Computed values

Compound; Space group; Case; Theory; Remark; Energy of formation [eV]
In2GaSbAs2; P3m1; neutral As-on-Sb antisite, 24-atom supercell, referenced to the pure elements; PBEsol+D3(BJ); doubtful: it includes the strain energy of another functional's geometry; 0.11
Sn3GeO8; Cmmm; neutral Sn vacancy (site 1 of 2), 24-atom supercell, referenced to the pure elements; MACE-MPA-0 (machine-learned potential); -; 10.95
RuRhAl2; P4/mmm; neutral Rh-on-Ru antisite, 32-atom cell, from the pure elements; GGA-PBEsol; -; -1.08
wurtzite MgTe; P63mc; neutral Li interstitial, 36-atom cell, Te-rich; PBE+D3(BJ); doubtful: it includes the strain energy of another functional's geometry; 0.71
half-Heusler AuMnSn; -; neutral Mn vacancy, 24-atom supercell, referenced to the pure elements; PET-OMat-S (machine-learned potential); -; 0.54
GeSi5N8; I-4; neutral Si vacancy (site 2 of 2), 28-atom cell, from the pure elements; LDA; doubtful: it includes the strain energy of another functional's geometry; 10.92
In2GaNAs2; P3m1; neutral In-on-Ga antisite, 24-atom supercell, referenced to the pure elements; r²SCAN; doubtful: it includes the strain energy of another functional's geometry; 0.55
MnS; Cmc2_1; neutral S vacancy, in the sulfur-rich limit, using a cell of 32 atoms; GGA-PBE; -; 3.74
Na3Cl2Br; I4/mmm; neutral Na vacancy (next to 4 Br and 2 Cl), 30-atom cell, from the pure elements; r²SCAN; -; 5.01
YbMg2Bi2; P-3m1; neutral Mg vacancy, 30-atom supercell at -1.2% equibiaxial strain parallel to (0001), pure elements as reservoirs; GGA-PBE; doubtful; 1.68
Ag; -; neutral N interstitial defect, 27-atom supercell, referenced to the pure elements; PET-OMAD-S (machine-learned potential); -; 3.23
FePd; R-3m; neutral Fe-on-Pd antisite, in the iron-rich limit, using a cell of 32 atoms; SevenNet-l3i5 (machine-learned potential); -; 0.14
Ga2TeSe; P3m1; neutral Cu interstitial defect, 48-atom supercell, referenced to the pure elements; PBE+D3(BJ); -; 1.43
ScGaAl2N4; Cm; neutral Ga-on-Sc antisite, 32-atom cell, from the pure elements; GGA-PBE; doubtful: it includes the strain energy of another functional's geometry; 1.93
thiospinel LiTi2S4; -; neutral S-on-Li antisite, 28-atom supercell, referenced to the pure elements; GGA-PBEsol; -; 3.42
SnSi4C5; I-4m2; neutral Si-on-C antisite (site 1 of 3), 50-atom supercell, referenced to the pure elements; PET-OMat-S (machine-learned potential); -; 3.09